| formula | space group | case | theory | remark | result |
|---|---|---|---|---|---|
| ordered Hf0.5Zr0.5O2 | Pc, monoclinic | tungsten atom occupying a hafnium lattice site complexed with a silicon atom occupying a hafnium lattice site, polar orthorhombic phase, Hf and Zr in alternate (001) planes, charge +1, spin 1/2, about C1 symmetry, nucleus: Zr with 7 O at 2.05 to 2.26 Å, 3.38 Å from the atom with the most spin | DD-PBE0 on HSE06 geometries | hardly checked against measurements for such a metal; the isotropic part lacks core polarization | Zr-91 spin-dipolar hyperfine constant A_dip (A∥ = A_iso + 2A_dip) 0.73 MHz |
| IrCl3 adsorbed on Ir(111) with a precoverage of 7.8 NH nm⁻² | - | 1.03 nm² cell | RPBE//rev-vdW-DF2 | the same calculation in rev-vdW-DF2 missed its lab check on clean surfaces; the layer rearranges into a higher form than its reference, and a lower one may exist; an adsorbed state may be short-lived; it may split as it lands; the layer has a lower arrangement that the search missed | ΔΔE_ads vs. clean surface (positive = weaker binding) 0.70 eV |
| Mg at a symmetric tilt GB (Σ11, GB plane (113), rotation axis [1-10]) in Mo (bcc) | - | substituting for Mo, 1.01 solute atoms per nm² | LAK + Landauer transport | the same calculation in r2SCAN missed its lab check on pure metals' clean boundaries; may not be converged; the boundary changed form in its last relaxation | solute-induced increase in specific grain boundary resistance 0.024 fΩ m²; AR 0.934 fΩ m²; mean probability of electron backscattering at the interface 52.3 %; ballistic Landauer conductance per unit area 0.5601 ×10¹⁵ S/m² |
| sapphire (alumina) | - | zinc atom occupying an aluminum lattice site complexed with a chlorine atom occupying an oxygen lattice site, charge 0, atom: Zn with 5 O at 1.86 to 2.41 Å and 1 Cl at 2.35 Å, part of the defect | r2SCAN ΔSCF | such values missed their lab check, which had only other elements | Zn 2p core-level binding energy shift relative to substitutional Zn on the Al site in charge state -1 0.88 eV; initial-state contribution to the Zn 2p core-level shift relative to substitutional Zn on the Al site in charge state -1 1.09 eV; final-state screening term in ΔEB(Zn 2p) relative to Zn_Al(q = -1) -0.21 eV |
| antimonselite (antimony selenide) | - | tellurium atom occupying a selenium lattice site, on the 4c site with 3 Sb neighbours at a mean 2.87 Å, in the growth that favours it most, with chemical potentials relative to the elements of -0.25 eV for Te and -0.48 eV for Se | r2SCAN+rVV10 with HSE06 band edges | not checked against measurements | formation energy at the VBM for charge state +2 -0.29 eV; formation energy at the VBM for charge state 0 0.21 eV; midgap formation energy 0.21 eV |
| near-interface O interstitial in SiO2/Si(110) | - | 1.2 Å into the Si from interface 2, bonded to 2 Si at charge 0, bonded to 2 Si at charge -2, Fermi level at the VBM of Si, against O2 molecules | HSE06 hybrid DFT | one site in one model; its rebonding leaves an atom further out short of a bond; not checked against measurements | ΔHf (q = -2) 1.27 eV |
| Pb2ZrTiO6 | R3m | Ir on Pb's site, on the 3a site with 9 O neighbours at a mean 2.77 Å | r2SCAN with HSE06 band edges | a lower state may be missing; spin-orbit coupling matters here, and is left out; less sure for a partly filled d or f shell; the host's gap is unsure | transition level ε(2+/4+) measured from the VBM 0.83 eV; transition level ε(2+/4+) measured down from the CBM 3.05 eV; transition level ε(−/0) measured from the VBM 1.80 eV; transition level ε(−/0) measured down from the CBM 2.07 eV |
| ruthenium monosilicide | Pm-3m, cubic | nickel diffusion via vacancies, on Ru's site, paired with a vacancy of Ru | optB86b-vdW on r2SCAN geometries | the same calculation in r2SCAN missed its lab check; an upper bound | extrinsic diffusion activation energy (fixed vacancy concentration) 3.18 eV |
| the reaction Rh(C2H4)2(Cp)* → Rh(cyclo[CCHCHCHCH])(C2H4)2* + H* on Rh(211) precovered with 7.9 O per nm² | - | 1.78 nm² cell | harmonic transition-state theory on r2SCAN+rVV10//rev-vdW-DF2 | the same calculation in rev-vdW-DF2 missed its lab check on clean surfaces' barriers; the layer rearranges into a higher form than its reference, and a lower one may exist; an adsorbate's ring lies on the surface, and has nearly left its metal; an adsorbed state may be short-lived; the barrier may be too high, as the path starts above the reactants' lowest state; the slab's lower magnetic state isn't used; may be too fast, as any rise to the separated fragments isn't counted | log10 of the forward rate constant in s⁻¹ at 200 °C 5.7; log10 of the forward rate constant in s⁻¹ at 300 °C 7.0; log10 of the forward rate constant in s⁻¹ at 400 °C 8.0 |
| gas-phase dissociative electron attachment e⁻ + SbCl2(OtBu) → SbCl2⁻ + OtBu | - | - | ωB97M-V//ωB97X-D3(BJ) | not checked against measurements; a ground state's spin is unsure | Eth (thermochemical, 0 K) 1.21 eV |
| Sr/Zr co-substituted wurtzite GaN with cation-site fractions of 8.33% Sr and 8.33% Zr | - | stress-free, one quasi-random Ga40Sr4Zr4N48 cell | r2SCAN+rVV10 | this method missed its lab check | in-plane optical dielectric constant (perpendicular to c) 5.86; high-frequency dielectric constant parallel to the c axis 6.04 |
| electron-impact dissociative ionization of gaseous Sc(tBu)Cl2 to ScCl2⁺ and neutral tBu, with 2 electrons leaving | - | - | r2SCAN-D4//ωB97X-D3(BJ) | not checked against measurements | Eth (thermochemical, 0 K) 9.47 eV |
| α-quartz SiO2(0001), bare and siloxane-reconstructed | - | band of the Si-O stretch of O bonded to Hf and Si (one mode per cell) at the reacting site after the step HfCl4 → HfCl3* + Cl*, 1.4 nm² cell | DFT (PBEsol) | the product may have lower forms | mean length of the bonds involved in the stretch 1.620 Å |
| 4H-silicon carbide | P63mc, hexagonal | silicon monovacancy complexed with a carbon-on-silicon antisite defect, on the hexagonal site of Si and the quasi-cubic site of Si, net spin 2 μB at charge 0 and 3 μB at charge -1, in a metastable form at charge 0 | DD-r2SCAN | may be a broken-symmetry spin state; the spin is unsure; such values missed their lab check | ΔE_rel at q = 0, initial geometry q = -1 0.24 eV; Huang–Rhys factor S for relaxation in charge state 0 from the geometry of charge state -1 3.5; effective phonon energy at charge 0, 0/-1 configuration coordinate 56 meV; ΔE_rel at q = -1, initial geometry q = 0 0.24 eV; Huang–Rhys factor S for relaxation in charge state -1 from the geometry of charge state 0 3.5; effective phonon energy at charge -1, 0/-1 configuration coordinate 56 meV |
| amorphous Ga-Zn oxide (Ga:Zn = 1:5) | - | Zn atom (bonded to 4 O; 3.74 Å from the defect) at an O vacancy with one H 2.1 Å away (charge -1; as H on metal; the missing O was bonded to 1 Ga and 2 Zn; the metals nearest to the vacant site are Ga at 1.4 Å, Zn at 1.7 Å, Zn at 1.7 Å, Zn at 2.9 Å and Ga at 3.2 Å) | LAK on r2SCAN geometries | such values missed their lab check; a learned potential made the glass; metals trap two of the electrons, and in HSE06 such forms are almost never as stable as charge +1 | ⁶⁷Zn quadrupolar coupling constant C_Q 32.0 MHz |
| H3PO4 binding to [TiO(H3PO4)(H2O)4]²⁺ in water (giving [Ti(H2PO4)(H3PO4)(OH)(H2O)3]²⁺ + H2O) | - | ligand, in any protonation state: phosphate | ωB97M-V/C-PCM//B3LYP-D4 with no outer waters | not checked against measurements, and ωB97M-V/SMD's mean absolute error on binding constants is 9.3 log units | base-10 logarithm of the equilibrium constant at 25 °C 5.6 |
| ScAl7N8 | Cm | Ir on Sc's site, an ordered alloy | DD-RSH-CAM | a charge may not be stable; the carriers may be the host's own | maximum stable charge state, q_max 3 e |
| earliest intermediate in the H2O2 oxidation, in water, of the Ge-Si linkage of the SiGe cluster model GeH2(SiH3)-SiH3 | - | 6 further explicit waters, etchant at 1 mol/L, multistep oxidation; at this point: with the bond whole | ωB97M-V/SMD//B3LYP-D4 | - | Ge(central)–Si(leaving) Wiberg index 0.93; intrinsic atomic orbital partial charge on the central germanium atom 0.01 e; IAO charge on the leaving Si 0.54 e |
| bare w-ZnO(10-10) | - | surface Zn atom (bonded to 3 O, and to I of the adsorbate; 0.1 Å below the adsorbate-free surface's top heavy atom; one of 2 alike) beside reacted SiH2I2 (split into H2ISi (on O and Zn) and I (on Zn)), coverage 0.75 per nm² | r2SCAN+rVV10 | other products may be lower | d_min(Zn–O) 1.91 Å; max. Zn-O bond distance 1.98 Å; Zn–I bond length to the adsorbate 2.71 Å |
| polar Pca2₁ phase of ZrO2 with 6.25 cat.% Sn | - | (001) film at -2% biaxial strain, one quasi-random Zr30Sn2O64 cell, lowest unconstrained path found for polarization reversal in 32 formula units | r2SCAN meta-GGA | not checked against measurements; the path passes a structure below both polar states | energy barrier for polarization reversal 27.7 meV per formula unit |
| Ti(CH3CH(CH3)O)4 adsorbed on Si-terminated C54-TiSi2(111) precovered with 8.8 Si per nm² | - | 1.82 nm² cell | rev-vdW-DF2 | this method missed its lab check on clean surfaces; the search may have missed a lower arrangement of the layer; the clean surface was searched harder than the layer; it binds differently on the clean surface | ΔΔE_ads vs. clean surface (positive = weaker binding) 0.16 eV |
| gaseous La2(OtBu)2(C5H5)4 in the saturated vapor over solid La2(OtBu)2(C5H5)4 | - | molecular crystal, space group P21/c, 2 formula units per primitive cell, hypothetical packing copied from the Er analogue | PBE0-D4//rev-vdW-DF2 | the same calculation in rev-vdW-DF2 missed its lab check on differences between like compounds; melting and decomposition are ignored; this method overstates metal-organics' vapor pressures, on average over tenfold; a very soft mode may overstate the entropy and pressure | vapour-phase mole fraction at the temperature where the vapour pressure reaches 1 Torr 0.98 |
| one HCl molecule on free-standing monolayer h-BN with a triangular 16-atom hole (ten B and six N) whose 12 rim atoms are replaced by O | - | the relaxed defect's two sides differ, and one is called the upper, in its physisorption well on the upper side | r2SCAN+rVV10 | - | height of its centre of mass above the sheet's mid-plane 2.64 Å; lateral offset d∥ of the centre of mass relative to the defect centre 3.80 Å; angle between the line from the molecule's Cl to its H and the normal that points away from the sheet 169 degrees; Bader charge of the molecule -0.02 e; shortest contact distance d_min from H in the molecule to O in the sheet 2.21 Å; shortest contact distance d_min from Cl in the molecule to O in the sheet 3.27 Å |
| unmodified anatase TiO2(101) | - | reaction Ti* + Htfac(g) → Ti(tfac)* + H* (on O) (tfac = trifluoroacetylacetonate) at a top Ti atom (originally bonded to 5 O), 1.55 nm² cell | r2SCAN+rVV10 | not checked against measurements | ΔE of ligand uptake -1.49 eV |